Simulation summary

Compound & System & Theory & Remark & Result \\
\hline
OH-terminated α-cristobalite SiO$_2$(101) with 4.9 single Si-OH groups per nm² & band of the O-H stretch of weakly hydrogen-bonded OH bonded to Si (3 modes per cell) at the reacting site before the step O-H* + Hf(OMe)4 → O-Hf(OMe)3* + MeOH, cell area 1.6 nm² & r2SCAN+rVV10 & - & bond length averaged over the stretching bonds 0.968 Å; k$_∥$ (Cartesian, interatomic, along the bond) 47.1 eV/Å²; d(H···O) 2.30 Å \\
otherwise H-covered Si(110) & band of the Si-Si stretch of SiH3 bonded to Si (mixed with the motion of the slab's own bonds; one mode per cell) at the reacting site after the step SiH4(g) → SiH3* + H* (at two bonded surface atoms (bare Si and bare Si)), 1.3 nm² cell & r2SCAN+rVV10 & the product may have lower forms & bond length averaged over the stretching bonds 2.354 Å; k$_∥$ (Cartesian, interatomic, along the bond) 8.4 eV/Å² \\